Simulation summary

We ran r²SCAN on antimony diffusing interstitially in Ta₂C (tantalum carbide) in P-3m1 (remark: not checked against measurements) and found that its migration barrier within the (001) plane is 3.26 eV, its upper bound on the migration barrier for three-dimensional diffusion is 4.05 eV, its transition-state solution energy of Sb, highest saddle, vs. elemental bulk Sb is 12.06 eV, its relative energy of the true interstitial configuration, referenced to the most stable configuration with the atom on a host site is 1.19 eV and its diffusion barrier between interstitial sites, excluding paths that rest on a host atom's site is 2.17 eV. We ran HISS on a Si vacancy near the interface of SiO2 on Si0.75Ge0.25(110) strained to Si (0.8 Å into the Si0.75Ge0.25 from interface 1, at a site bonded to 1 O + 3 Si) (remark: one site in one model; includes a wider rearrangement of the stack; a charge may be bound only by the small cell; the same calculation in HSE06 missed its lab check) and found that its thermodynamic charge-state transition energy (+1/0) from the valence band top of Si₀.₇₅Ge₀.₂₅ is 0.10 eV and its thermodynamic charge-state transition energy (0/-1) from the valence band top of Si₀.₇₅Ge₀.₂₅ is 0.81 eV. When a C atom (bonded to O and Mo, and to O of the surface) of intact adsorbed Mo(CO)6 on bare MgO(100) (coverage 0.71 per nm²) is calculated with r2SCAN+rVV10 (remark: a bond of the surface opens), the internuclear distance of the carbon-oxygen bond is 1.41 Å, the internuclear distance of the carbon-molybdenum bond is 2.29 Å, the C–O bond length to the surface is 1.24 Å and the z coordinate relative to the highest non-hydrogen atom of the slab without adsorbate is 1.7 Å. We ran r2SCAN+rVV10 on the etch step F2(g) → F (on the site's neighbour Si) + F (on the site's own Si), with the surface's Si-Si parted (the first reaction of F2 near the Si-Si back bond of (*Si)(*SiH)SiF2; once the site has reacted with 1 HF) on H-terminated Si(110) (one H per surface Si atom) (lateral cell size: 1.25 nm²) (remark: not checked against measurements) and found that its E_ads = E(surface + reactant) − E(surface) − E(reactant) is -0.12 eV and its product energy relative to the separated reactants is -7.61 eV.